Computed values

Task: estimate the PBEsol ΔSCF on r2SCAN+rVV10 geometries result for a surface Ru atom (bonded to H, 6 Al and 4 Ru; level with the adsorbate-free surface's top heavy atom; one of 2 alike) beside reacted Ru(EtCp)2 (split into C14H17Ru (on Al and Ru) and H (on Ru)) on bare RuAl(110) (coverage 1.00 per nm²) (remark: its lab check passed, but had no case like this; other products may be lower).
Answer: XPS chemical shift of Ru 3d5/2 from the substrate component -0.07 eV